Simulation summary

Task: estimate the DFT-r2SCAN result for B at an interstitial site (B$_\text{i}$) in gold (Fm$\bar{3}$m, no. 225) (lowest-energy site, B coordinated by 6 Au).
Answer: B vibrational energy ħω (lowest of three modes, frozen host lattice) 57 meV, ħω_2 of B in the frozen host (ω$_1$ ≤ ω$_2$ ≤ ω$_3$) 57 meV and energy of the highest of the three local vibrational modes of B in a frozen host lattice 57 meV

Q: What does DFT-r2SCAN give for B at an interstitial site (B$_\text{i}$) in tungsten (Pm$\bar{3}$n, no. 223) (lowest-energy site, B coordinated by 7 W)?
A: The B vibrational energy ħω (lowest of three modes, frozen host lattice) is 47 meV, the ħω_2 of B in the frozen host (ω$_1$ ≤ ω$_2$ ≤ ω$_3$) is 71 meV and the energy of the highest of the three local vibrational modes of B in a frozen host lattice is 126 meV.